DFT results

| formula | symmetry | system | experiment | method | remark | result |
|---|---|---|---|---|---|---|
| Mg4TiSiO8 | F-43m | - | - | r²SCAN | - | mean atomic volume 9.9 Å³ per atom |
| Br₂Cl₂GeNa₂ | Cmmm, #65 | - | - | WC | doubtful: it includes the strain energy of another functional's geometry | energy relative to the composition-weighted average of Na₂GeBr₄ and Na₂GeCl₄ in their Cmmm forms -9.303 meV per atom |
| Ge₂MoSi₂Ti | Amm2, #38 | +1% uniaxial strain along [001] | - | SOGGA | - | mean atomic volume 14.3 Å³ per atom |
| Ga₂S₂SeTeTl₂ | Pm, #6 | - | - | PBEsol | doubtful: the gap is so narrow that the bands may be inverted | directional harmonic mean hole mass ⟨1/mh*⟩⁻¹ 0.506 m_e |
| Ca₃CdO₄ | Pmmm, #47 | -1.5% biaxial strain in the (001) plane, other dimensions held | - | PET-OMAD-S+D3(BJ) (machine-learned potential) | - | elastic strain energy 5.703 meV per atom; ⟨σ∥⟩ (tension positive) -4.859 GPa |
| In4P3As | Pmm2 | - | - | r²SCAN | - | min. optical phonon freq. at Γ (imag. as negative) 56.10 cm^-1; lattice thermal conductivity (κxx + κyy + κzz)/3 at room temperature 39.92 W m⁻¹ K⁻¹; lattice thermal conductivity (κxx + κyy + κzz)/3 at room temperature with one isotope per element 40.07 W m⁻¹ K⁻¹ |
| YSc2InN4 | I4/mmm | - | - | PBEsol | - | elastic stiffness coefficient c33 339.8 GPa; elastic stiffness coefficient c44 126.3 GPa; Poisson's ratio (Voigt–Reuss–Hill average) 0.234; speed of sound (longitudinal, polycrystalline) 7.760 km/s; vt (polycrystal) 4.570 km/s; Debye temperature (elastic) 651.4 K |
| HfO₆Pb₂Zr | P1, #1 | at 1.5 GPa | - | HSE06 | without LO-TO splitting | maximum zone-center phonon frequency (no LO-TO splitting) 788 cm^-1 |
| LaPtSi | I4₁md, #109 | -0.5% biaxial strain in the (001) plane | - | vdW-DF-cx | - | density of states N(E) averaged over approximately EF ± 0.2 eV 0.637 states/eV per atom; elastic strain energy 0.546 meV per atom; ⟨σ∥⟩ (tension positive) -0.776 GPa |
| HfZrGeN | P-6m2 | - | - | PBEsol | - | min. optical phonon freq. at Γ (imag. as negative) 70.41 cm^-1; ρph(300 K) in the ab plane 14.37 μΩ·cm; c-axis ρe-ph at room temperature 37.20 μΩ·cm; λ 0.501; conduction-electron mean free path at room temperature 6.414 nm |
| LiMg₃Pt₄Sc₄ | P1̄, #2 | - | - | PBEsol | - | mean atomic volume 17.9 Å³ per atom |
| Mg₄NiRh₃ | R3̄m, #166 | - | - | LDA | - | density of states N(E) averaged over approximately EF ± 0.2 eV 0.498 states/eV per atom |
| AlB2-type titanium diboride | P6/mmm, #191 | - | resistivity 7 μΩ cm, resistivity 6.5 μΩ cm (single crystal, along c, 293 K) | PBEsol | - | ρph(300 K) in the ab plane 5.968 μΩ·cm; c-axis ρe-ph at room temperature 7.512 μΩ·cm; λ 0.116; conduction-electron mean free path at room temperature 40.57 nm |
| AuCu₂Zn₃ | P4/mmm, #123 | on the lattice of Pt2AuZn3 | - | WC | - | density of states N(E) averaged over approximately EF ± 0.2 eV 0.263 states/eV per atom |
| RhScSe | F4̄3m, #216 | on the lattice of ScRhTe | - | r²SCAN | - | ⟨dNN⟩ 2.720 Å; ⟨d⟩ from the Se site to its 4 NNs 2.720 Å |
| Au₂ClCs₄H | P2/m, #10 | - | - | HISS | - | Debye temperature (elastic) 99.59 K |
| monoclinic dicopper tin trisulfide | - | +1% uniaxial strain along [001] | - | PBEsol | - | min. optical phonon freq. at Γ (imag. as negative) 56.61 cm^-1 |
| Li₂PtSc | P4/mmm, #123 | at 10 GPa | - | r²SCAN | - | min. optical phonon freq. at Γ (imag. as negative) 107.2 cm^-1 |
| Cd₃Hg₂S₄Se | R3m, #160 | - | - | PBEsol | - | mean atomic volume 25.6 Å³ per atom |
| selenium (Se) | R3̄, #148 | - | band gap 1.9 eV (rhombohedral (Se6 rings)) | r2SCAN+D3(BJ) | - | calculated energy band gap 1.45 eV |
| ScAgZnAl | F-43m | on the lattice of ScCuZnAl | - | BEEF-vdW | - | calculated energy band gap 0.00 eV |
| ordered In₀.₅Al₀.₅P | P4̄m2, #115 | - | - | r²SCAN | - | min. optical phonon freq. at Γ (imag. as negative) 108.3 cm^-1; lattice thermal conductivity (κxx + κyy + κzz)/3 at room temperature 38.64 W m⁻¹ K⁻¹; in-plane (⊥ c) lattice thermal conductivity at room temperature 42.91 W m⁻¹ K⁻¹; lattice thermal conductivity κL along c at room temperature 30.11 W m⁻¹ K⁻¹; lattice thermal conductivity (κxx + κyy + κzz)/3 at room temperature with one isotope per element 38.75 W m⁻¹ K⁻¹ |
| Co₄ZnZr₃ | R3̄m, #166 | - | - | MACE-MPA-0 (machine-learned potential) | - | mean atomic volume 15.0 Å³ per atom |
| InGaTeS5 | P1 | - | - | WC | doubtful | directional harmonic mean hole mass ⟨1/mh*⟩⁻¹ 1.660 m_e |
| Co₄SnY | Cmmm, #65 | - | - | HSE06 | - | net magnetic moment μ 1.29 μB per atom |
| As₃B₃In₂Sb₂ | Imm2, #44 | at 16 GPa | - | PET-MAD-S 1.6 (machine-learned potential) | doubtful: it relaxed to a cell whose proportions differ from the given one's by over 8% | min. optical phonon freq. at Γ (imag. as negative) -32.54 cm^-1 |
| Ge₃Y | Cmcm, #63 | - | - | r²SCAN | - | mean atomic volume 20.7 Å³ per atom |
| MoNZr | P4/nmm, #129 | - | - | optB88-vdW | - | ΔEf -1.33 eV atom⁻¹ |
| AlCd₃O₆Sc | R3m, #160 | - | - | r²SCAN | - | ΔEf -2.19 eV atom⁻¹ |
| Ge₂HfTa₂Ti | P4mm, #99 | - | - | r²SCAN | - | calculated energy band gap 0.00 eV |
| Al₂As₂GaN | Cm, #8 | - | - | r²SCAN | - | mean atomic volume 18.8 Å³ per atom |
| Nb2AgCl12 | P-1 | - | - | rVV10 | - | bulk modulus K 19 GPa |